First-principles data

r2SCAN+U predicts that Al₄VO₇ (Cmcm, no. 63) has a √⟨u_a²⟩ of Al at 298 K of 0.066 angstrom, an rms displacement of Al along the b axis at 298 K of 0.073 angstrom, a root-mean-square displacement of aluminum along the c axis at 298 K of 0.065 angstrom, a √⟨u_a²⟩ of V at 298 K of 0.072 angstrom, an rms displacement of V along the b axis at 298 K of 0.073 angstrom and a root-mean-square displacement of vanadium along the c axis at 298 K of 0.069 angstrom.
r2SCAN+rVV10 and r2SCAN predicts that PtGeF₆ (C2/m, no. 12) has a vibrational frequency with the highest IR intensity of 541 1/cm, an integrated IR intensity (strongest peak) of 571 km/mol, a total intensity of the IR-active modes of 1981 km/mol and a max. polar LO freq. of 783 1/cm.
r2SCAN+U gives Mg2MnSnO6 (R3) (at 300 K) a median free path of the heat carriers of 91 nm, a median v_g of heat-carrying phonons of 4.3 km/s and a thermal-conductivity-weighted median phonon lifetime of 17 ps.
r2SCAN+SOC gives mobile electrons in InAlSnF₆ (Cm, no. 8) a 300 K Seebeck coefficient when doped to 1e+18 carriers per cubic centimeter of -527 μV K⁻¹, a 300 K Seebeck coefficient when doped to 1e+19 carriers per cubic centimeter of -330 μV K⁻¹, a 300 K Seebeck coefficient when doped to 1e+20 carriers per cubic centimeter of -153 μV K⁻¹ and a 300 K Seebeck coefficient when doped to 1e+21 carriers per cubic centimeter of -67 μV K⁻¹.
HSE06+SOC predicts that SrZrN₂ (R-3m, no. 166) has a thermoelectric power of the undoped crystal at 600 K of -364 μV K⁻¹ and a thermoelectric power of the undoped crystal at 900 K of -286 μV K⁻¹.
DFT-r2SCAN gives Cu₂ZnSiTe₂Se₂ (C2, no. 5) a static ε_r of 11.9.
r2SCAN+rVV10 predicts that SrMnGe (P4/nmm) (at 600 K) has a percentage ratio of third-order to harmonic forces under classical thermal sampling of 26, a percentage of the inverse lifetime of heat-carrying phonons due to four-phonon collisions of 14 and a coherences' conductivity κ_C as a percentage of total lattice thermal conductivity of 4.
DFT-r2SCAN gives johachidolite (CaAlB₃O₇) (at T = 600 K) a percentage ratio of third-order to harmonic forces under classical thermal sampling of 15, a percentage of the inverse lifetime of heat-carrying phonons due to four-phonon collisions of 15 and a coherences' conductivity κ_C as a percentage of total lattice thermal conductivity of 23.
DFT-HSE06 gives the XPS La 3d5/2 signal of LaTa₇O₁₉ (P-6c2, no. 188) a binding energy with respect to the top of the valence band of 827.09 eV.
r2SCAN+U gives LaMoO₄ (I4₁/a, no. 88) (remark: has imaginary modes) a minimum phonon frequency (negative if imaginary) of -28 1/cm and a highest phonon frequency ω_max of 818 1/cm.
HSE06+SOC gives electrons in cubic Y2O3 (Ia-3) a maximum power factor divided by relaxation time at room temperature of 2.9 ×10¹⁰ W/(m K² s), a maximum power factor divided by relaxation time at 600 K of 7.9 ×10¹⁰ W/(m K² s) and a maximum power factor divided by relaxation time at 900 K of 14 ×10¹⁰ W/(m K² s).
DFT-r2SCAN predicts that Cu₂MgSn₃S₈ (R-3m, no. 166) (remark: without LO-TO splitting) has a top zone-centre optical mode of 364 1/cm.
r2SCAN+SOC predicts that holes in TlHgAsS3 (Cmce) has a 300 K Seebeck coefficient when doped to 1e+18 carriers per cubic centimeter of 584 μV K⁻¹, a 300 K Seebeck coefficient when doped to 1e+19 carriers per cubic centimeter of 388 μV K⁻¹, a 300 K Seebeck coefficient when doped to 1e+20 carriers per cubic centimeter of 207 μV K⁻¹ and a 300 K Seebeck coefficient when doped to 1e+21 carriers per cubic centimeter of 69 μV K⁻¹.
DFT-r2SCAN predicts that NaBa4Ru3O12 (P63mc) (at 600 K) has a percentage ratio of third-order to harmonic forces under classical thermal sampling of 24, a percentage of the inverse lifetime of heat-carrying phonons due to four-phonon collisions of 16 and a coherences' conductivity κ_C as a percentage of total lattice thermal conductivity of 37.
r2SCAN+rVV10 and r2SCAN gives YAgTe₂ (P-42₁m, no. 113) a mean energy of the longitudinal polar phonons of 21 meV.
DFT-r2SCAN gives β-Gd₂B₄O₉ (remark: without LO-TO splitting) a top zone-centre optical mode of 1373 1/cm.
r2SCAN+SOC gives mobile electrons in Si₂BAs (I-42d, no. 122) (remark: The undoped crystal's own electrons and holes change the coefficient by 10 μV/K or more up to 10¹⁸ per cm³ at 300 K, up to 10¹⁹ at 600 K and up to 10²⁰ at 900 K, and the second set's often at heavier doping and lower temperature too. Those values hang on the gap, and on giving electrons and holes the same relaxation time. r2SCAN usually makes a gap too narrow. HSE06 gives these bands a gap of 0.58 eV) a 900 K Seebeck coefficient when doped to 1e+18 carriers per cubic centimeter of -9 μV K⁻¹, a 900 K Seebeck coefficient when doped to 1e+19 carriers per cubic centimeter of -67 μV K⁻¹, a 900 K Seebeck coefficient when doped to 1e+20 carriers per cubic centimeter of -187 μV K⁻¹ and a 900 K Seebeck coefficient when doped to 1e+21 carriers per cubic centimeter of -65 μV K⁻¹.
r2SCAN+rVV10 gives Al2SbP (I-42d) an Al-projected ⟨ω_ph⟩ of 293 1/cm, a Sb-projected ⟨ω_ph⟩ of 126 1/cm and a P-projected ⟨ω_ph⟩ of 292 1/cm.
DFT-r2SCAN predicts that cubic Na₃PSe₄ has a largest electro-optic tensor element r_ij of 4.31 pm/V, a (n³r)_max of 44.0 pm/V, a highest n³r normalized by the relative permittivity in the field direction of 3.89 pm/V and a refractive index (RI) of 2.17.
HSE06+SOC predicts that hole transport in Ca₃ZnO₄ (Pmn2₁, no. 31) has a 300 K Seebeck coefficient when doped to 1e+18 carriers per cubic centimeter of 751 μV K⁻¹, a 300 K Seebeck coefficient when doped to 1e+19 carriers per cubic centimeter of 552 μV K⁻¹, a 300 K Seebeck coefficient when doped to 1e+20 carriers per cubic centimeter of 354 μV K⁻¹ and a 300 K Seebeck coefficient when doped to 1e+21 carriers per cubic centimeter of 152 μV K⁻¹.
DFT-r2SCAN predicts that CsW2O6 (Fd-3m) has a calculated band gap in the presence of spin-orbit coupling of 0.00 eV.
DFT-r2SCAN predicts that Na₃BS₃ (C2/c, no. 15) has an energy above hull (E_hull) of 0.0 meV atom⁻¹, an atomisation energy per atom of 3.74 eV/atom and a crystallographic density D_x of 2.04 g cm⁻³.
DFT-r2SCAN predicts that Ba2Nb5O9 (P4/mmm) (at 300 K) (remark: metallic, and in good metals electrons carry most of the heat; the lattice part leaves out scattering by electrons, so may be too high) has an electronic part of the thermal conductivity at room temperature derived from the electrical resistivity via the W–F law of 31 W m-1 K-1, a phononic part of the thermal conductivity for heat flow along the crystallographic a axis of 11 W m-1 K-1, a b-axis lattice thermal conductivity of 11 W m-1 K-1 and a lattice thermal conductivity κ_l in the c direction of 6.0 W m-1 K-1.
r2SCAN+U predicts that CdCrF₆ (R-3, no. 148) has an rms atomic displacement of cadmium per Cartesian direction at 0 K of 0.045 angstrom, an rms atomic displacement of chromium per Cartesian direction at 0 K of 0.043 angstrom and an rms atomic displacement of fluorine per Cartesian direction at 0 K of 0.070 angstrom.